r²SCAN+rVV10 gives a parallel bilayer of CdI2-type ZnBr2 on ZrS2 with its upper layer shifted 7/12 of the cell's long diagonal from AbC CaB stacking (sites lettered from the bottom, anions in capitals, strained to a common lattice, AbC AbC is at 1/3) (remark: not checked against measurements) a relative stacking energy (AbC AbC taken as zero) of 13.87 meV per unit cell, an interlayer separation measured between the facing planes of atoms of 3.258 angstrom and a ΔV (top vacuum − bottom vacuum) of 65.9 mV.

r²SCAN+rVV10 gives a parallel bilayer of CdI2-type PbBr2 with its upper layer shifted 7/12 of the cell's long diagonal from AbC CaB stacking (sites lettered from the bottom, anions in capitals, AbC AbC is at 1/3) (remark: not checked against measurements) a relative stacking energy (AbC AbC taken as zero) of 8.69 meV per unit cell and an interlayer separation measured between the facing planes of atoms of 3.099 angstrom.

optB86b-vdW predicts that a bilayer of HfSSe (S-Hf-Se from the bottom) on HfSe2 in AbC CaB stacking (sites lettered from the bottom, anions in capitals, strained to a common lattice) (remark: not checked against measurements; sensitive to the choice of valence shells) has a relative stacking energy (AbC AbC taken as zero) of 79.79 meV per unit cell and an interlayer separation measured between the facing planes of atoms of 3.565 angstrom.

optB86b-vdW predicts that ZrSSe (Se/Zr/S, bottom to top) atop monolayer ZrSe2, AbC CaB stacking (sites lettered from the bottom, anions in capitals, strained to a common lattice) (remark: not checked against measurements; sensitive to the choice of valence shells) has a relative stacking energy (AbC AbC taken as zero) of 91.96 meV per unit cell and an interlayer separation measured between the facing planes of atoms of 3.587 angstrom.

optB86b-vdW gives a SnSSe/PtSe2 van der Waals bilayer in AbC BcA stacking, upper SnSSe layer with Se facing PtSe2, S facing vacuum and Sn in between (sites lettered from the bottom, anions in capitals, strained to a common lattice) (remark: not checked against measurements; sensitive to the choice of valence shells) a relative stacking energy (AbC AbC taken as zero) of -3.66 meV per unit cell and an interlayer separation measured between the facing planes of atoms of 2.906 angstrom.

r²SCAN+rVV10 gives a bilayer of BiTeBr (Br-Bi-Te from the bottom) on BiTeBr (Te-Bi-Br from the bottom) with its upper layer shifted 5/6 of the cell's long diagonal from AbC CaB stacking (sites lettered from the bottom, anions in capitals, AbC AbC is at 1/3) (remark: not checked against measurements) a relative stacking energy (AbC AbC taken as zero) of 51.28 meV per unit cell and an interlayer separation measured between the facing planes of atoms of 3.470 angstrom.